BaSiSe3 (space group C2/m) / r2SCAN+rVV10 (remark: has imaginary modes) / most negative phonon frequency -29 cm⁻¹ / largest phonon frequency in the Brillouin zone 498 cm⁻¹ / frequency of the highest longitudinal optical (LO) mode at the Γ point 498 cm⁻¹
Co2 K2 Na4 O5 (space group P42/mnm, #136) / r2SCAN+U (remark: has imaginary modes) / most negative phonon frequency -36 cm⁻¹ / largest phonon frequency in the Brillouin zone 717 cm⁻¹ / frequency of the highest longitudinal optical (LO) mode at the Γ point 715 cm⁻¹
MgZnSnF6 (space group P312) / r2SCAN meta-GGA (remark: has imaginary modes) / most negative phonon frequency -19 cm⁻¹ / largest phonon frequency in the Brillouin zone 515 cm⁻¹ / frequency of the highest longitudinal optical (LO) mode at the Γ point 515 cm⁻¹
F4 Fe1 Rb1 (space group P4/mbm, #127) / r2SCAN+U (remark: has imaginary modes) / most negative phonon frequency -50 cm⁻¹ / largest phonon frequency in the Brillouin zone 631 cm⁻¹ / frequency of the highest longitudinal optical (LO) mode at the Γ point 613 cm⁻¹
Fe1 Mg1 O6 Si2 (space group C2/c, #15) / r2SCAN+U (remark: has imaginary modes) / most negative phonon frequency -67 cm⁻¹ / largest phonon frequency in the Brillouin zone 1147 cm⁻¹ / frequency of the highest longitudinal optical (LO) mode at the Γ point 1130 cm⁻¹
Ag1 F3 Zn1 (space group P4/mbm, #127) / r2SCAN meta-GGA (remark: has imaginary modes) / most negative phonon frequency -53 cm⁻¹ / largest phonon frequency in the Brillouin zone 517 cm⁻¹ / frequency of the highest longitudinal optical (LO) mode at the Γ point 489 cm⁻¹
Nb2SbO7F (space group Cmmm) / r2SCAN meta-GGA (remark: has imaginary modes) / most negative phonon frequency -175 cm⁻¹ / largest phonon frequency in the Brillouin zone 986 cm⁻¹ / frequency of the highest longitudinal optical (LO) mode at the Γ point 986 cm⁻¹
Pb1 Se3 Tl4 (space group I4/mcm, #140) / r2SCAN+rVV10 (remark: has imaginary modes) / most negative phonon frequency -71 cm⁻¹
Ba3 Bi2 O6 (space group I4/mmm, #139) / r2SCAN meta-GGA (remark: has imaginary modes) / most negative phonon frequency -97 cm⁻¹ / largest phonon frequency in the Brillouin zone 635 cm⁻¹ / frequency of the highest longitudinal optical (LO) mode at the Γ point 635 cm⁻¹
Ba3 Nb2 O9 Sr1 (space group P63/mmc, #194) / r2SCAN meta-GGA (remark: has imaginary modes) / most negative phonon frequency -117 cm⁻¹ / largest phonon frequency in the Brillouin zone 839 cm⁻¹
Be2 F8 K3 Na1 (space group P-3m1, #164) / r2SCAN meta-GGA (remark: has imaginary modes) / most negative phonon frequency -38 cm⁻¹ / largest phonon frequency in the Brillouin zone 982 cm⁻¹ / frequency of the highest longitudinal optical (LO) mode at the Γ point 982 cm⁻¹
Ag1 Bi2 O6 V1 (space group R3, #146) / r2SCAN meta-GGA (remark: has imaginary modes) / most negative phonon frequency -42 cm⁻¹ / largest phonon frequency in the Brillouin zone 741 cm⁻¹ / frequency of the highest longitudinal optical (LO) mode at the Γ point 740 cm⁻¹
Ba2 O6 Pd1 Pt1 (space group P-3m1, #164) / r2SCAN meta-GGA (remark: has imaginary modes) / most negative phonon frequency -54 cm⁻¹ / largest phonon frequency in the Brillouin zone 606 cm⁻¹
F6 Ir1 Sr1 (space group Fm-3m, #225) / r2SCAN meta-GGA (remark: has imaginary modes) / most negative phonon frequency -29 cm⁻¹ / largest phonon frequency in the Brillouin zone 664 cm⁻¹
Y3ZrO6 (space group R-3) / r2SCAN meta-GGA (remark: has imaginary modes) / most negative phonon frequency -224 cm⁻¹
Bi4 F2 O1 Sr8 (space group I4/mmm, #139) / r2SCAN+rVV10 (remark: has imaginary modes) / most negative phonon frequency -67 cm⁻¹ / largest phonon frequency in the Brillouin zone 401 cm⁻¹ / frequency of the highest longitudinal optical (LO) mode at the Γ point 325 cm⁻¹